{"formula": "cluster of 3 silver atoms on a silanized, (101)-oriented α-cristobalite SiO₂ substrate with 2.4 trimethylsilyloxy and 2.4 OH groups per square nanometre", "case": "most stable cluster geometry obtained, surface reaction not included", "xc": "rev-vdW-DF2", "remark": "the same calculation in r2SCAN+rVV10 missed its lab check; may include a change of the surface itself; an atom lies within the surface", "E_form per atom (vs. bulk metal) [eV]": 1.58, "E_b = (E_slab + n E_atom − E_cluster/slab)/n [eV]": 1.19}